Crystal & Space group & System & Theory & Result \\
\hline
MgV$_2$O$_6$ (110) surface & C2/m & 13.0 Å thick film & PBE & ionization potential 7.43 eV \\
α-Al$_2$O$_3$ (0001) surface & R$\bar{3}$c & 4.3 Å thick film & PBEsol & mean distance to the nearest neighbour 1.744 Å; distance between the film's outermost nuclei 2.769 Å; shortest distance between two atoms 1.707 Å \\